DFT results

amorphous In-Ga-O with In:Ga = 1:5, O atom (bonded to 3 Ga; 2.75 Å from the defect) (the lower in shift of 2 such) at an O vacancy with one H 3.2 Å away (charge -1; as H on metal; the missing O was bonded to 3 Ga; the metals nearest to the vacant site are Ga at 1.6 Å, In at 1.8 Å, Ga at 2.1 Å, Ga at 3.1 Å and Ga at 3.4 Å)
functional: r2SCAN meta-GGA
remark: not checked against measurements; a learned potential made the glass; metals trap two of the electrons, and in HSE06 such forms are almost never as stable as charge +1; without the cell's charged background, about 0.2 eV higher per unit of positive charge; with the core hole its sign may differ
initial-state oxygen 1s core-electron binding energy minus its mean value in the film without defects: -0.21 eV
O 1s binding energy shift in the initial-state approximation, relative to the same atom without the defect: -0.32 eV